Computed values

Q: What does PBEsol give for substitutional cobalt on the ruthenium site in La<sub>4</sub>RuZn<sub>2</sub> [C2/m, no. 12] (1 out of 4)?
A: The DOS within ~0.4 eV of E<sub>F</sub> is 0.914 states/eV per atom.

Q: What does r2SCAN+SOC give for a neutral iridium vacancy in Mg<sub>3</sub>Y<sub>4</sub>Ir [P4/mmm, no. 123] (simulation box of 32 atoms)?
A: The DOS within ~0.4 eV of E<sub>F</sub> is 0.834 states/eV per atom.

Q: What does BEEF-vdW give for substitutional scandium on the lanthanum site in lanthanum copper oxide [Cmce, no. 64] (1 out of 8)?
A: The DOS within ~0.4 eV of E<sub>F</sub> is 0.164 states/eV per atom.

Task: estimate the PBEsol result for substitutional indium on the cadmium site in SnCdSe<sub>2</sub> [P4/mmm, no. 123] (1 out of 8).
Answer: DOS within ~0.4 eV of E<sub>F</sub> 0.207 states/eV per atom

Task: estimate the r2SCAN result for substitutional nickel on the cobalt site in dicobalt boride [I4/mcm, no. 140] (1 out of 16).
Answer: DOS within ~0.4 eV of E<sub>F</sub> 0.670 states/eV per atom, spin polarization around the Fermi energy -60.84 %, net magnetic moment of the simulation cell (spin only) 20.42 μB and largest local spin magnetic moment μ<sub>spin</sub> 1.512 μB

Q: What does r2SCAN give for Zn substituting for Fe (11-fold site) in MgFe6P4 [P-6m2] (8.33% Zn) (remark: doubtful)?
A: The DOS within ~0.4 eV of E<sub>F</sub> is 0.545 states/eV per atom, the spin polarization around the Fermi energy is -14.67 %, the net magnetic moment of the simulation cell (spin only) is 7.619 μB and the largest local spin magnetic moment μ<sub>spin</sub> is 2.572 μB.

Task: estimate the HSE06 result for La<sub>2</sub>CoRh<sub>3</sub>Pt<sub>6</sub> [C2/m, no. 12] (remark: not the ground state).
Answer: DOS within ~0.4 eV of E<sub>F</sub> 0.435 states/eV per atom, spin polarization around the Fermi energy 6.00 % and largest local spin magnetic moment μ<sub>spin</sub> 2.489 μB

Q: What does mBEEF give for LaYAgCu [F-43m, no. 216]?
A: The DOS within ~0.4 eV of E<sub>F</sub> is 0.731 states/eV per atom.

Q: What does r2SCAN give for 1T-chromium disulfide?
A: The DOS within ~0.4 eV of E<sub>F</sub> is 0.875 states/eV per atom.

Q: What does PBEsol give for substitutional gold on the platinum site in Zr<sub>4</sub>PtGa<sub>3</sub> [Pmm2, no. 25] (1 out of 4)?
A: The DOS within ~0.4 eV of E<sub>F</sub> is 0.735 states/eV per atom.

Task: estimate the PBEsol result for a neutral Ir-on-Ge antisite in LaIrGe [P63/mmc] (24-atom cell).
Answer: DOS within ~0.4 eV of E<sub>F</sub> 0.757 states/eV per atom

Task: estimate the HSEsol result for Lu substituting for La in LiLaSn2 [Cmcm] (12.5% Lu).
Answer: DOS within ~0.4 eV of E<sub>F</sub> 0.228 states/eV per atom